Computed values

- rhombohedral LaAlO3 [R-3c], oxygen vacancy paired with a hafnium-on-aluminum substitution, charge +1, atom: O with 1 Al at 1.86 Å, 1 Hf at 2.01 Å and 4 La at 2.59 to 2.93 Å, 2.0 Å from the defect: PBEsol ΔSCF on r2SCAN geometries (remark: such values missed their lab check) O 1s core-electron binding energy shift (ΔCEBE) relative to the pristine lattice 0.43 eV
- amorphous In-Ga-Zn oxide (In:Ga:Zn = 3:2:1), O atom (neighbours Ga at 1.80 Å (which has 4 O), In at 2.10 Å (5 O), In at 2.16 Å (6 O)), defect-free, quenched sample 6: HSE06 ΔSCF on r2SCAN geometries (remark: not checked against measurements; a learned potential made the glass) XPS chemical shift ΔEb of the O 1s level relative to its mean in the defect-free film 0.19 eV
- a-In–Ga–Zn–O with cation ratio In:Ga:Zn = 1:4:1, O atom (neighbours Ga at 1.88 Å (which has 4 O), Ga at 1.92 Å (4 O), Ga at 1.95 Å (5 O); 2.45 Å from the defect) at an O vacancy holding one H (charge -1; as H on metal; the missing O was bonded to 2 Ga and 1 Zn; nearest metals Ga at 1.3 Å, Ga at 1.7 Å, Zn at 2.1 Å, Ga at 3.0 Å and Ga at 3.5 Å): LAK ΔSCF on r2SCAN geometries (remark: not checked against measurements; a learned potential made the glass; metals trap two of the electrons, and in HSE06 such forms are almost never as stable as charge +1; without the cell's charged background, about 0.2 eV higher per unit of positive charge) XPS chemical shift ΔEb of the O 1s level relative to its mean in the defect-free film 0.66 eV
- amorphous In-Ga-O with In:Ga = 1:5, O atom (neighbours Ga at 1.86 Å (which has 4 O), Ga at 1.87 Å (5 O), In at 2.05 Å (5 O); 3.35 Å from the defect) at an O vacancy (charge 0; the missing O was bonded to 1 In and 2 Ga; nearest metals Ga at 1.3 Å, Ga at 1.4 Å, In at 2.6 Å, Ga at 3.3 Å and In at 3.7 Å): r2SCAN ΔSCF (remark: not checked against measurements; a learned potential made the glass) XPS chemical shift ΔEb of the O 1s level relative to its mean in the defect-free film 0.19 eV
- H/Si(100)-(2×1) (1 ML, one H per dimer atom), O atom (bonded to 2 Si of the surface) of reacted MoOCl4 (split into Cl4Mo (on H) and O (on Si)), coverage 0.85 per nm²: PBEsol ΔSCF on r2SCAN+rVV10 geometries (remark: not checked against measurements; other products may be lower) EB(O 1s) − EB(O 1s, O bonded to Mo in MoOCl4 gas) -3.05 eV
- zircon-type HfSiO4, antisite silicon on the hafnium sublattice paired with a nitrogen-on-oxygen substitution, charge +3, atom: O with 1 N at 1.46 Å, 1 Si at 1.74 Å and 1 Hf at 2.28 Å, 1.5 Å from the defect: HSE06 ΔSCF on r2SCAN geometries (remark: such values missed their lab check) O 1s core-electron binding energy shift (ΔCEBE) relative to the pristine lattice 3.35 eV
- adsorbate-free Cu(111), O atom (bonded to C and Hf, and to Cu of the surface; one of 2 alike) of intact adsorbed Hf(OtBu)4, coverage 0.67 per nm²: r2SCAN ΔSCF on r2SCAN+rVV10 geometries (remark: not checked against measurements) core-level O 1s binding-energy shift (relative to O bonded to C and Hf in gaseous Hf(OtBu)4, after adding the adsorbate-free surface's work function) -0.70 eV, initial-state part of the O 1s shift (relative to O bonded to C and Hf in gaseous Hf(OtBu)4, after adding the adsorbate-free surface's work function) 1.48 eV, final-state (screening) part of the O 1s shift (relative to O bonded to C and Hf in gaseous Hf(OtBu)4, after adding the adsorbate-free surface's work function) -2.18 eV
- unfunctionalized (0001) face of hexagonal La2O3, surface O atom (bonded to H and 3 La; donating an H bond to Br; 0.4 Å above the adsorbate-free surface's top heavy atom) beside reacted HBr (split into Br (on La) and H (on O)), coverage 0.83 per nm²: PBEsol ΔSCF on r2SCAN+rVV10 geometries (remark: its lab check passed, but had no case like this; the substrate's O line converged slowly; other products may be lower; a little less sure, as it converged slowly) oxygen 1s core-electron binding energy shift (ΔCEBE) from the same level in the substrate 2.26 eV
- HfO2 on InGa3Zn2O8 (both amorphous), O atom (bonded to 3 Hf at 2.01 to 2.16 Å; 5.9 Å into the amorphous HfO2 from the interface) in a stack: PBEsol ΔSCF on HSE06 geometries (remark: atoms' shifts narrowly missed their lab check; one small model of the interface) EB − ⟨EB⟩ for O 1s (average taken inside the amorphous HfO2) 0.33 eV, O 1s XPS shift (initial-state part, referenced to the average peak position inside the amorphous HfO2 film) 0.26 eV, electronic relaxation contribution to the O 1s BE shift from the average over interior oxygen atoms of the amorphous HfO2 0.07 eV
- corundum (Al2O3), lanthanum-on-aluminum substitution paired with a calcium-on-aluminum substitution, charge -1, atom: O with 2 Al at 1.78 to 1.89 Å, 1 La at 2.12 Å and 1 Ca at 2.24 Å, 2.1 Å from the defect: HSE06 ΔSCF on r2SCAN geometries (remark: such values missed their lab check) O 1s core-electron binding energy shift (ΔCEBE) relative to the pristine lattice -1.60 eV
- amorphous Ga-Zn-O with Ga:Zn = 5:1, O atom (neighbours Ga at 1.86 Å (which has 4 O), Ga at 1.90 Å (4 O), Ga at 1.94 Å (3 O); 2.88 Å from the defect) at an O vacancy with one H 2.2 Å away (charge -1; as H on metal; the missing O was bonded to 2 Ga and 1 Zn; the metals nearest to the vacant site are Ga at 1.6 Å, Ga at 1.7 Å, Zn at 2.4 Å, Ga at 3.0 Å and Ga at 3.1 Å): HSE06 ΔSCF on r2SCAN geometries (remark: not checked against measurements; a learned potential made the glass; metals trap two of the electrons; without the cell's charged background, about 0.2 eV higher per unit of positive charge) XPS chemical shift ΔEb of the O 1s level relative to its mean in the defect-free film 0.45 eV
- a-In–Ga–Zn–O with cation ratio In:Ga:Zn = 2:1:2, hydroxyl's O at interstitial H (charge -1; with two electrons trapped on metals): LAK ΔSCF on r2SCAN geometries (remark: a learned potential made the glass; without the cell's charged background, about 0.2 eV higher per unit of positive charge; most sites may ionize in a larger cell; some sites aren't minima in HSE06; most sites include a lasting rearrangement of the glass; most sites are probably less stable than at charge +1) O 1s BE shift vs. the defect-free film's O mean (average of 30 sites) 1.05 eV, shift in O 1s core-electron binding energy (ΔCEBE) from the O average of the film without defects, minimum of 30 sites 0.09 eV, O 1s chemical shift with respect to the average O 1s binding energy in the defect-free film, highest of 30 sites 1.86 eV, average O 1s chemical shift for oxygen bonded to 2 In (3 sites, relative to the mean oxygen binding energy in the defect-free film) 1.04 eV, O 1s core-level shift (CLS) from the mean O 1s binding energy of the defect-free film, averaged over the 3 sites with 2 In and 1 Ga nearest neighbours 1.50 eV, O 1s core-level shift (CLS) from the mean O 1s binding energy of the defect-free film, averaged over the 7 sites with 2 In and 1 Zn nearest neighbours 0.87 eV